First-principles data

Crystal  Symmetry  System  Theory  Remark  Result
wurtzite gallium nitride  -  Si dopant on a Ga site paired with a Fe dopant on a Ga site (Si(Ga)–Fe(Ga)), charge 0, C1 symmetry, local vibrational mode: the 8th highest of 8, in a phonon gap  DFT-r2SCAN  its lab check passed, but had no case like this  ²⁸Si→³⁰Si isotope shift of the harmonic frequency for the defect's Si atom -4.9 cm-1
zinc-blende GaP  F-43m  N on P's site next to Te on P's site, charge +1, Cs symmetry, local vibrational mode: the highest of 3, mainly a stretch of Ga-N  DFT-r2SCAN  -  Δω_harm (¹⁴N → ¹⁵N at the defect N) -16.0 cm-1
bixbyite scandium oxide  -  N dopant on an O site paired with an Al dopant on a Sc site (N(O)–Al(Sc)), charge +4, C1 symmetry, local vibrational mode: the 4th highest of 6 found about its light atoms, mainly a stretch of O-Al  DFT-r2SCAN  its lab check passed, but had no case like this  harmonic wavenumber shift Δν for ¹⁸O-for-¹⁶O substitution at one oxygen atom 1.74 Å from the defect's aluminum -26.8 cm-1
hafnium oxide  #29  Si dopant on a Hf site paired with a Mg dopant on a Hf site (Si(Hf)–Mg(Hf)), charge -2, C1 symmetry, local vibrational mode: the highest of 2, mainly a stretch of O-Si  DFT-r2SCAN  its lab check passed, but had no case like this; the structure may be metastable in r2SCAN  ²⁸Si→³⁰Si isotope shift of the harmonic frequency for the defect's Si atom -4.7 cm-1; harmonic wavenumber shift Δν for ¹⁸O-for-¹⁶O substitution at one oxygen atom 1.68 Å from the defect's silicon -31.3 cm-1
4H-silicon carbide  -  O dopant on a C site paired with a B dopant on a Si site (O(C)–B(Si)), 4H polytype, charge +1, Cs symmetry, local vibrational mode: the highest of 2, mostly of atoms other than the defect's B and O, in a phonon gap  DFT-r2SCAN  its lab check passed, but had no case like this  Δω_harm (¹¹B→¹⁰B at defect B) 1.1 cm-1
magnesium oxide  #225  Ti dopant on a Mg site paired with a B dopant on a Mg site (Ti(Mg)–B(Mg)), charge +1, C1 symmetry, local vibrational mode: the highest of 4, mainly a stretch of O-B  DFT-r2SCAN  its lab check passed, but had no case like this  Δω_harm (¹¹B→¹⁰B at defect B) 42.9 cm-1; harmonic wavenumber shift Δν for ¹⁸O-for-¹⁶O substitution at one oxygen atom 1.39 Å from the defect's boron -11.0 cm-1
hafnium silicate  #141  Y dopant on a Hf site paired with a B dopant on a Si site (Y(Hf)–B(Si)), charge 0, Cs symmetry, local vibrational mode: the 2nd highest of 3  DFT-r2SCAN  its lab check passed, but had no case like this; may lie within the host's longitudinal optical band  Δω_harm (¹¹B→¹⁰B at defect B) 27.4 cm-1
α-germanium  -  substitutional C paired with substitutional Bi (C(Ge)–Bi(Ge)), at the measured lattice, charge 0, C3v symmetry, local vibrational mode: the highest of 2, 2-fold degenerate  DFT-r2SCAN  the cell may be too small  change in harmonic wavenumber when the defect's carbon-12 atom is replaced by carbon-13 -20.2 cm-1